{"formula": "CaAu2In", "sg": "P63/mmc", "case": "(10-10) surface, 8.1 Å film", "xc": "r²SCAN+SOC", "work function [eV]": 3.75}